r²SCAN gives CaBi$_{2}$O$_{6}$ (P4$_{2}$/mnm) (T = 300 K) a phonon thermal conductivity (κ$_{ph}$) of 8.8 W/(m·K), a lattice contribution to thermal conductivity in the isotopically pure limit of 8.8 W/(m·K), a κ$_{L}$ at 100 nm grain size of 5.4 W/(m·K), a phononic thermal diffusivity of 3.7 mm²/s, a C$_{V}$ per unit volume of 2.36 MJ/(m³ K) and a heat-capacity-weighted anharmonic linewidth (% of frequency) of 1.9. HSE gives the Zr 3d5/2 core level of Zr$_{3}$SnO$_{8}$ (P$\bar{4}$3m) a binding energy below the valence band edge of 178.06 eV.